Computed values

YRu3AlSn (space group P63/mmc), +3.6% biaxial strain in the (0001) plane
functional: PBEsol+DMFT
maximum long-time d-shell magnetic moment in the paramagnetic phase: 0.296 μ_B
largest equal-time local magnetic moment of any d shell: 1.512 μ_B
quasiparticle mass enhancement factor m*/m<sub>b</sub>: 1.369

VTe2 (space group R3m), at 1 GPa
functional: PBEsol+DMFT
maximum long-time d-shell magnetic moment in the paramagnetic phase: 0.753 μ_B
largest equal-time local magnetic moment of any d shell: 2.014 μ_B
quasiparticle mass enhancement factor m*/m<sub>b</sub>: 1.747

Mg<sub>2</sub>Mn<sub>2</sub>S<sub>3</sub>Se (space group Cm)
functional: PBEsol+DMFT
maximum long-time d-shell magnetic moment in the paramagnetic phase: 4.800 μ_B
largest equal-time local magnetic moment of any d shell: 4.821 μ_B

Ag<sub>9</sub>Au<sub>2</sub>Mn (space group P4/mmm), on the lattice of MnPd9Au2
functional: PBEsol+DMFT
maximum long-time d-shell magnetic moment in the paramagnetic phase: 3.888 μ_B
largest equal-time local magnetic moment of any d shell: 3.972 μ_B